Computed values

Ni8Al4Bi3Sb (space group Cm); DFT (r2SCAN) (remark: doubtful: it includes the strain energy of another functional's geometry); excess enthalpy over a mechanical mixture of Pmn21 Ni₂AlBi and Pmn21 Ni₂AlSb: 9.726 meV atom⁻¹